Calculated properties

PBEsol predicts that Zn2HgSeTe2 in Imm2, no. 44 has a mean electron mass of 0.03 electron masses.
r2SCAN predicts that ZnPbTe2 in P3m1, no. 156 has a mean electron mass of 0.10 electron masses.
PBEsol gives Zn5MgTe2Se4 in Cm, no. 8 a mean electron mass of 0.10 electron masses.
r2SCAN predicts that W2BiAuO8 in P-1, no. 2 has a mean electron mass of 1.28 electron masses.
rSCAN gives ZnRb2GeTe4 in I-42m, no. 121 a mean electron mass of 0.37 electron masses.
GLLB-SC gives Zn5MgSe6 in P3m1, no. 156 a mean electron mass of 0.13 electron masses.
r²SCAN+D3(BJ) gives AlScCl6 in C2, no. 5 (remark: doubtful) a mean electron mass of 3.03 electron masses.
LAK gives SnCaO2S in P4mm, no. 99 a mean electron mass of 0.22 electron masses.
r2SCAN gives AlGa3SbAs3 in Amm2, no. 38 a mean electron mass of 0.10 electron masses.
r2SCAN predicts that Hf2Sc2O7 in C2/m, no. 12 (remark: doubtful) has a mean electron mass of 1.96 electron masses.
r2SCAN gives AlLiI4 in I-4, no. 82 a mean electron mass of 0.91 electron masses.
HSE12s gives Si6Sn2CGe3 in Fmm2, no. 42 a mean electron mass of 0.25 electron masses.
PBEsol predicts that ilmenite-type CaPbO3 in R-3 has a mean electron mass of 0.35 electron masses.
r2SCAN predicts that Ca3SeTe2 in Immm, no. 71 (remark: doubtful) has a mean electron mass of 0.38 electron masses.
HSE03 gives Cu3KSSe in P3m1, no. 156 a mean electron mass of 0.47 electron masses.
r2SCAN predicts that BiNa4K2As in Pmm2, no. 25 (remark: doubtful: the gap is so narrow that the bands may be inverted) has a mean electron mass of 0.08 electron masses.